Relaxed structures from a DFT study of interstitial Ga at the perfect screw dislocation in Si (Fd-3m)

They can include metastable forms and reference structures, such as a clean host or a free molecule. Learned potentials proposed many of the starting structures, and made any amorphous part.

The defect in the dipole's cell (GaSi576, charge +1), relaxed in r2SCAN:
577
Lattice="20.3435 -18.8596 1.9249 19.8426 18.8596 -1.9245 0 0 15.3992" pbc="T T T"
Si 28.891 9.818 -0.958
Si 13.286 8.963 -0.688
Si 26.654 9.084 -0.733
Si 13.28 6.608 -0.624
Si 15.505 9.771 -0.551
Si 24.412 13.013 -0.575
Si 17.762 5.877 -0.458
Si 24.434 5.928 -0.536
Si 19.973 9.042 -0.492
Si 22.194 9.847 -0.535
Si 15.507 12.129 -0.518
Si 22.19 12.205 -0.484
Si 19.979 6.686 -0.448
Si 17.724 12.933 -0.444
Si 17.789 3.523 -0.316
Si 17.705 15.287 -0.312
Si 19.915 16.105 -0.291
Si 15.733 0.364 -0.026
Si 22.257 0.418 -0.039
Si 39.068 0.387 0.008
Si 19.855 18.457 -0.045
Si 13.569 -0.452 0.05
Si 5.598 0.443 0.08
Si 24.644 -3.501 0.404
Si 13.503 -2.811 0.361
Si 28.823 0.529 0.389
Si 5.487 2.787 0.359
Si 34.534 3.475 0.389
Si 32.315 2.656 0.513
Si 11.318 -3.701 0.644
Si 26.872 -2.699 0.551
Si 7.719 3.509 0.609
Si 11.307 -6.02 0.717
Si 7.711 5.884 0.704
Si 29.146 -6.674 0.842
Si 30.015 6.672 0.843
Si 30.021 9.032 0.918
Si 9.055 -6.683 1.042
Si 9.927 9.014 0.972
Si 9.926 6.651 1.051
Si 31.363 -5.909 1.185
Si 27.764 6.007 1.164
Si 12.163 9.756 1.192
Si 25.543 9.856 1.239
Si 31.359 -3.535 1.284
Si 27.735 3.685 1.28
Si 14.409 5.844 1.348
Si 25.545 12.22 1.301
Si 6.764 -2.662 1.378
Si 12.204 2.678 1.352
Si 16.631 6.646 1.441
Si 23.321 6.708 1.403
Si 16.627 9.002 1.391
Si 23.318 9.066 1.371
Si 18.847 9.807 1.433
Si 14.383 12.909 1.394
Si 4.546 -3.484 1.5
Si 33.59 -2.807 1.531
Si 25.554 2.795 1.535
Si 14.424 3.486 1.495
Si 21.101 5.907 1.484
Si 18.84 12.162 1.476
Si 21.058 12.969 1.465
Si 10.285 -0.549 1.603
Si 18.912 2.737 1.643
Si 21.122 3.551 1.622
Si 21.03 15.323 1.605
Si 33.5 -0.464 1.822
Si 25.497 0.44 1.846
Si 23.332 -0.384 1.925
Si 2.201 0.418 1.906
Si 12.404 0.354 1.885
Si 18.975 0.387 1.915
Si 35.717 0.361 1.913
Si 16.772 -0.432 1.961
Si 6.677 -0.338 2.028
Si 19.161 -16.121 2.18
Si 21.372 -15.304 2.202
Si 21.275 -3.541 2.213
Si 16.829 -2.785 2.189
Si 21.348 -12.949 2.333
Si 19.087 -6.701 2.34
Si 14.617 -3.59 2.292
Si 23.486 -2.725 2.263
Si 35.662 2.704 2.265
Si 4.363 3.576 2.285
Si 16.883 -12.218 2.371
Si 23.567 -12.147 2.409
Si 16.875 -9.861 2.423
Si 23.566 -9.79 2.442
Si 19.097 -9.057 2.382
Si 14.631 -5.944 2.42
Si 21.305 -5.895 2.352
Si 14.659 -13.022 2.461
Si 25.791 -6.629 2.517
Si 10.155 -2.772 2.511
Si 12.414 -9.09 2.621
Si 25.786 -8.984 2.579
Si 12.416 -6.741 2.629
Si 28.046 -3.501 2.591
Si 31.157 3.483 2.558
Si 28.029 -5.868 2.706
Si 8.813 2.869 2.656
Si 31.153 5.849 2.692
Si 28.796 0.549 2.9
Si 8.711 0.563 2.932
Si 28.893 9.831 2.898
Si 7.935 -5.865 3.034
Si 11.059 5.849 3.045
Si 32.513 -6.754 3.108
Si 28.913 2.865 3.102
Si 26.658 6.722 3.15
Si 26.662 9.079 3.14
Si 7.947 -3.496 3.154
Si 30.254 -2.779 3.226
Si 11.061 3.482 3.185
Si 13.284 6.633 3.232
Si 13.279 8.994 3.167
Si 24.437 5.936 3.326
Si 15.505 9.779 3.3
Si 22.192 9.839 3.311
Si 15.501 12.135 3.331
Si 24.409 13.002 3.264
Si 34.717 -3.595 3.45
Si 17.756 5.87 3.39
Si 19.975 6.679 3.399
Si 19.97 9.035 3.356
Si 22.188 12.196 3.362
Si 17.719 12.94 3.408
Si 3.396 -2.717 3.482
Si 15.563 2.698 3.477
Si 17.778 3.514 3.529
Si 24.448 3.583 3.46
Si 17.697 15.296 3.541
Si 36.929 -2.787 3.552
Si 22.24 2.769 3.567
Si 19.908 16.109 3.564
Si 26.753 -0.353 3.727
Si 3.243 -0.377 3.821
Si 36.886 -0.434 3.787
Si 15.601 0.356 3.835
Si 22.286 0.419 3.837
Si 39.09 0.386 3.835
Si 19.836 18.458 3.831
Si 13.377 -0.459 3.933
Si 20.097 -0.404 3.862
Si 5.408 0.438 3.899
Si 32.513 0.358 3.857
Si 22.496 -16.092 4.101
Si 18.036 -15.343 4.138
Si 17.949 -3.57 4.129
Si 20.16 -2.755 4.109
Si 24.633 -3.492 4.248
Si 13.489 -2.803 4.21
Si 30.407 -0.569 4.152
Si 5.473 2.796 4.211
Si 34.526 3.49 4.25
Si 18.008 -12.987 4.276
Si 24.688 -12.931 4.336
Si 20.228 -12.179 4.267
Si 20.22 -9.822 4.309
Si 15.754 -6.727 4.333
Si 22.436 -6.66 4.301
Si 17.972 -5.925 4.259
Si 13.54 -12.242 4.433
Si 15.757 -9.083 4.364
Si 22.443 -9.018 4.352
Si 24.659 -5.854 4.397
Si 26.853 -2.676 4.367
Si 32.306 2.681 4.388
Si 26.911 -12.151 4.507
Si 13.539 -9.888 4.499
Si 26.911 -9.796 4.52
Si 11.258 -3.525 4.458
Si 7.658 3.685 4.496
Si 11.266 -5.9 4.554
Si 7.67 6.004 4.57
Si 29.15 -6.69 4.695
Si 30.02 6.656 4.684
Si 29.14 -9.048 4.767
Si 9.931 9.022 4.823
Si 30.021 9.019 4.761
Si 9.051 -6.665 4.9
Si 9.922 6.665 4.897
Si 31.403 -6.03 5.018
Si 27.802 5.9 5.028
Si 31.419 -3.713 5.092
Si 27.804 3.53 5.131
Si 12.161 9.77 5.069
Si 25.531 9.874 5.085
Si 6.774 -2.695 5.198
Si 12.214 2.649 5.229
Si 14.409 5.832 5.196
Si 16.627 9 5.239
Si 23.312 9.07 5.223
Si 25.532 12.228 5.153
Si 4.552 -3.501 5.338
Si 14.433 3.47 5.349
Si 21.095 5.909 5.333
Si 16.631 6.641 5.292
Si 23.312 6.714 5.255
Si 18.849 9.806 5.281
Si 18.844 12.163 5.321
Si 14.385 12.911 5.253
Si 21.064 12.972 5.311
Si 33.601 -2.814 5.379
Si 25.579 2.788 5.382
Si 21.042 15.329 5.45
Si 8.691 0.533 5.453
Si 18.905 2.737 5.488
Si 21.114 3.555 5.467
Si 33.675 -0.455 5.69
Si 6.573 -0.371 5.732
Si 18.968 0.386 5.735
Si 25.667 0.443 5.66
Si 16.777 -0.435 5.761
Si 23.449 -0.376 5.768
Si 2.199 0.417 5.806
Si 35.838 0.361 5.768
Si 12.3 0.324 5.879
Si 19.169 -16.124 6.024
Si 21.38 -15.313 6.047
Si 16.824 -2.785 6.029
Si 14.614 -3.594 6.136
Si 21.286 -3.532 6.067
Si 23.501 -2.718 6.118
Si 35.681 2.701 6.105
Si 4.359 3.575 6.141
Si 21.354 -12.957 6.181
Si 16.885 -12.211 6.225
Si 19.099 -9.05 6.234
Si 19.092 -6.694 6.193
Si 21.311 -5.888 6.203
Si 14.664 -13.013 6.322
Si 23.573 -12.154 6.258
Si 16.878 -9.854 6.275
Si 23.565 -9.799 6.29
Si 14.631 -5.948 6.261
Si 12.409 -9.088 6.442
Si 25.792 -9.018 6.423
Si 12.408 -6.731 6.431
Si 25.785 -6.656 6.359
Si 28.011 -3.51 6.407
Si 8.822 2.755 6.362
Si 31.132 3.487 6.429
Si 28.011 -5.876 6.546
Si 10.164 -2.882 6.505
Si 31.139 5.856 6.549
Si 30.388 -0.598 6.639
Si 28.891 9.818 6.741
Si 10.267 -0.577 6.782
Si 7.918 -5.861 6.892
Si 30.259 -2.9 6.931
Si 11.042 5.845 6.888
Si 32.509 -6.737 7.003
Si 7.917 -3.495 7.032
Si 11.03 3.478 7.007
Si 26.651 6.729 6.955
Si 13.286 8.963 7.012
Si 26.657 9.079 6.965
Si 28.922 2.777 7.066
Si 13.279 6.608 7.076
Si 15.505 9.771 7.149
Si 24.411 13.015 7.121
Si 17.762 5.878 7.241
Si 24.436 5.932 7.167
Si 19.973 9.042 7.208
Si 22.194 9.848 7.163
Si 15.507 12.129 7.181
Si 22.189 12.206 7.215
Si 34.715 -3.595 7.302
Si 3.415 -2.717 7.323
Si 15.581 2.706 7.336
Si 24.444 3.578 7.295
Si 19.979 6.685 7.251
Si 17.724 12.933 7.256
Si 36.923 -2.784 7.413
Si 22.235 2.769 7.407
Si 17.791 3.524 7.384
Si 17.705 15.288 7.387
Si 19.915 16.105 7.408
Si 32.403 0.32 7.561
Si 22.283 0.417 7.644
Si 13.569 -0.452 7.75
Si 3.373 -0.374 7.679
Si 20.077 -0.404 7.691
Si 26.668 -0.378 7.69
Si 36.879 -0.435 7.683
Si 15.734 0.365 7.674
Si 39.067 0.387 7.71
Si 19.855 18.457 7.655
Si 5.598 0.443 7.78
Si 28.792 0.541 7.89
Si 22.49 -16.09 7.962
Si 18.046 -15.337 7.983
Si 17.941 -3.565 7.975
Si 20.152 -2.754 7.954
Si 18.015 -12.984 8.123
Si 20.233 -12.178 8.113
Si 17.965 -5.921 8.107
Si 24.642 -3.506 8.098
Si 13.504 -2.811 8.06
Si 5.487 2.787 8.059
Si 34.53 3.471 8.086
Si 24.69 -12.93 8.196
Si 20.223 -9.823 8.157
Si 15.753 -9.081 8.215
Si 22.444 -9.02 8.2
Si 15.746 -6.724 8.184
Si 22.436 -6.663 8.151
Si 24.659 -5.865 8.243
Si 26.864 -2.7 8.235
Si 32.313 2.644 8.203
Si 13.528 -12.227 8.285
Si 13.525 -9.864 8.347
Si 11.319 -3.701 8.343
Si 7.719 3.509 8.309
Si 26.905 -12.13 8.406
Si 26.907 -9.78 8.398
Si 11.307 -6.02 8.417
Si 7.711 5.884 8.404
Si 29.146 -6.678 8.538
Si 30.016 6.673 8.539
Si 29.144 -9.041 8.619
Si 30.022 9.033 8.617
Si 9.056 -6.683 8.741
Si 9.926 9.014 8.672
Si 9.926 6.65 8.752
Si 31.364 -5.92 8.881
Si 27.746 3.684 8.945
Si 27.766 6.007 8.866
Si 12.163 9.755 8.893
Si 25.541 9.864 8.931
Si 31.367 -3.55 8.965
Si 14.409 5.844 9.048
Si 25.544 12.225 8.996
Si 6.764 -2.662 9.077
Si 12.204 2.678 9.051
Si 16.631 6.646 9.141
Si 23.319 6.712 9.102
Si 16.627 9.002 9.091
Si 23.317 9.07 9.071
Si 18.847 9.807 9.132
Si 14.383 12.909 9.094
Si 4.545 -3.482 9.198
Si 33.59 -2.808 9.229
Si 25.561 2.806 9.227
Si 14.425 3.487 9.195
Si 21.101 5.907 9.183
Si 18.84 12.162 9.176
Si 21.058 12.969 9.164
Si 10.286 -0.548 9.303
Si 18.915 2.737 9.343
Si 21.127 3.551 9.32
Si 21.031 15.323 9.305
Si 33.483 -0.462 9.504
Si 25.498 0.45 9.509
Si 23.336 -0.383 9.626
Si 2.2 0.418 9.607
Si 12.405 0.355 9.584
Si 18.983 0.387 9.608
Si 35.707 0.358 9.61
Si 16.778 -0.432 9.657
Si 6.677 -0.337 9.727
Si 19.161 -16.121 9.879
Si 21.371 -15.304 9.902
Si 21.276 -3.54 9.912
Si 16.83 -2.784 9.888
Si 21.348 -12.95 10.033
Si 19.087 -6.7 10.039
Si 14.618 -3.589 9.991
Si 23.488 -2.725 9.958
Si 35.66 2.702 9.961
Si 4.363 3.576 9.985
Si 16.883 -12.22 10.071
Si 23.566 -12.148 10.109
Si 16.875 -9.862 10.123
Si 23.564 -9.79 10.141
Si 19.097 -9.057 10.081
Si 14.632 -5.944 10.12
Si 21.306 -5.894 10.051
Si 14.659 -13.026 10.16
Si 25.787 -6.631 10.215
Si 10.155 -2.772 10.211
Si 31.158 3.475 10.246
Si 12.415 -9.089 10.32
Si 25.784 -8.986 10.279
Si 12.417 -6.741 10.329
Si 28.034 -3.507 10.28
Si 28.026 -5.875 10.401
Si 28.821 0.523 10.405
Si 8.814 2.869 10.356
Si 31.148 5.845 10.389
Si 8.711 0.563 10.632
Si 28.893 9.835 10.595
Si 7.935 -5.863 10.732
Si 11.059 5.849 10.745
Si 32.513 -6.755 10.809
Si 28.911 2.854 10.784
Si 26.647 6.746 10.831
Si 26.657 9.097 10.833
Si 7.947 -3.494 10.853
Si 30.253 -2.82 10.908
Si 11.062 3.483 10.884
Si 13.284 6.633 10.932
Si 13.279 8.995 10.868
Si 24.436 5.94 11.025
Si 15.505 9.779 11
Si 22.191 9.841 11.011
Si 15.501 12.135 11.031
Si 24.409 13.003 10.963
Si 34.718 -3.595 11.147
Si 17.756 5.87 11.089
Si 19.975 6.679 11.097
Si 19.971 9.035 11.055
Si 22.188 12.198 11.062
Si 17.719 12.94 11.108
Si 3.397 -2.716 11.181
Si 15.563 2.698 11.176
Si 17.779 3.514 11.228
Si 24.456 3.585 11.157
Si 17.697 15.296 11.241
Si 36.93 -2.787 11.252
Si 22.244 2.773 11.27
Si 19.908 16.109 11.263
Si 26.729 -0.376 11.394
Si 3.244 -0.376 11.521
Si 36.881 -0.433 11.483
Si 15.604 0.356 11.531
Si 22.282 0.422 11.534
Si 39.087 0.386 11.534
Si 19.836 18.458 11.529
Si 13.379 -0.459 11.632
Si 20.095 -0.403 11.56
Si 5.409 0.438 11.599
Si 32.52 0.366 11.556
Si 22.496 -16.092 11.8
Si 18.034 -15.344 11.838
Si 17.949 -3.57 11.828
Si 20.16 -2.755 11.808
Si 30.421 -0.598 11.777
Si 24.627 -3.488 11.948
Si 13.49 -2.802 11.909
Si 5.474 2.796 11.91
Si 34.527 3.489 11.949
Si 18.008 -12.988 11.975
Si 24.688 -12.93 12.036
Si 20.228 -12.18 11.967
Si 20.22 -9.822 12.009
Si 15.754 -6.728 12.032
Si 22.435 -6.658 12.001
Si 17.972 -5.925 11.958
Si 13.538 -12.245 12.131
Si 15.757 -9.085 12.063
Si 22.443 -9.018 12.051
Si 24.659 -5.851 12.097
Si 26.855 -2.688 12.066
Si 32.305 2.685 12.081
Si 26.911 -12.15 12.207
Si 13.537 -9.89 12.198
Si 26.91 -9.795 12.22
Si 11.258 -3.524 12.158
Si 7.659 3.686 12.195
Si 11.267 -5.898 12.253
Si 7.67 6.004 12.27
Si 29.148 -6.689 12.393
Si 30.021 6.664 12.379
Si 29.14 -9.047 12.467
Si 9.93 9.024 12.524
Si 30.022 9.025 12.459
Si 9.051 -6.662 12.599
Si 9.923 6.666 12.597
Si 31.402 -6.032 12.719
Si 27.789 5.952 12.709
Si 31.422 -3.712 12.792
Si 27.807 3.588 12.84
Si 12.16 9.772 12.77
Si 25.529 9.878 12.785
Si 6.774 -2.694 12.898
Si 12.214 2.649 12.929
Si 14.409 5.831 12.895
Si 16.627 9 12.939
Si 23.312 9.071 12.922
Si 25.531 12.231 12.853
Si 4.552 -3.5 13.037
Si 14.433 3.469 13.048
Si 21.094 5.91 13.032
Si 16.631 6.641 12.991
Si 23.311 6.715 12.953
Si 18.849 9.806 12.98
Si 18.845 12.163 13.021
Si 14.385 12.91 12.953
Si 21.065 12.973 13.011
Si 33.604 -2.817 13.078
Ga 28.41 0.83 13.083
Si 25.584 2.786 13.082
Si 21.042 15.329 13.15
Si 8.692 0.533 13.152
Si 18.903 2.738 13.187
Si 21.113 3.556 13.167
Si 33.675 -0.459 13.389
Si 6.573 -0.37 13.432
Si 18.964 0.386 13.434
Si 25.623 0.422 13.356
Si 16.775 -0.435 13.46
Si 23.401 -0.381 13.486
Si 2.199 0.416 13.505
Si 35.838 0.362 13.467
Si 12.301 0.324 13.578
Si 19.168 -16.124 13.724
Si 21.379 -15.313 13.747
Si 16.823 -2.785 13.728
Si 14.613 -3.594 13.835
Si 21.281 -3.535 13.768
Si 23.496 -2.721 13.823
Si 35.679 2.702 13.805
Si 4.359 3.575 13.84
Si 21.354 -12.957 13.88
Si 16.884 -12.212 13.924
Si 19.098 -9.052 13.934
Si 19.09 -6.696 13.893
Si 21.31 -5.89 13.904
Si 14.661 -13.014 14.021
Si 23.573 -12.154 13.958
Si 16.877 -9.855 13.975
Si 23.565 -9.798 13.99
Si 14.632 -5.948 13.96
Si 12.41 -9.085 14.141
Si 25.792 -9.017 14.123
Si 12.409 -6.729 14.13
Si 25.784 -6.654 14.06
Si 28.005 -3.51 14.115
Si 8.822 2.755 14.062
Si 31.141 3.488 14.129
Si 28.011 -5.876 14.247
Si 10.164 -2.882 14.204
Si 31.131 5.858 14.248
Si 30.414 -0.603 14.418
Si 10.267 -0.576 14.482
Si 7.918 -5.859 14.592
Si 30.253 -2.911 14.632
Si 11.043 5.845 14.587
Si 32.507 -6.733 14.707
Si 7.917 -3.494 14.732
Si 11.03 3.478 14.706
Si 26.645 6.736 14.658
Si 28.932 2.805 14.798
Si 34.714 -3.596 15.005
Si 3.416 -2.718 15.024
Si 15.579 2.706 15.035
Si 24.444 3.571 14.999
Si 36.924 -2.784 15.112
Si 22.23 2.768 15.108
Si 32.438 0.333 15.277
Si 3.374 -0.375 15.379
Si 20.059 -0.405 15.397
Si 26.677 -0.373 15.414
Si 36.88 -0.435 15.382
Si 22.491 -16.09 15.661
Si 18.046 -15.338 15.683
Si 17.938 -3.567 15.676
Si 20.149 -2.755 15.656
Si 18.014 -12.984 15.822
Si 20.233 -12.178 15.813
Si 17.964 -5.922 15.808
Si 24.69 -12.929 15.895
Si 20.223 -9.822 15.856
Si 15.751 -9.082 15.915
Si 22.445 -9.019 15.899
Si 15.744 -6.725 15.883
Si 22.438 -6.662 15.851
Si 24.662 -5.861 15.945
Si 13.525 -12.229 15.985
Si 13.522 -9.865 16.047
Si 26.905 -12.129 16.105
Si 26.908 -9.779 16.098
Si 29.145 -9.038 16.319
